{"compound": "Pt₇LuSr₂P₃(1 1 8) slab", "space_group": "I-4m2, No. 119", "method": "r²SCAN", "surface energy γ [J/m2]": 1.2}
{"compound": "Sn₄Bi₂Se₇", "space_group": "C2/m, No. 12", "method": "r²SCAN+rVV10", "bulk modulus K [GPa]": 38}
{"compound": "SbTeSe₄", "space_group": "P2/m, No. 10", "method": "r²SCAN+rVV10", "net magnetic moment μ [μB/atom]": 0.0}
{"compound": "CuMn2O5", "space_group": "C2/c", "method": "Meep, on r²SCAN+U with the gap of HSE06", "extinction ratio of the wire grid at 193 nm [dB]": 20.4, "pass-axis transmittance of the wire grid at 193 nm [%]": 28}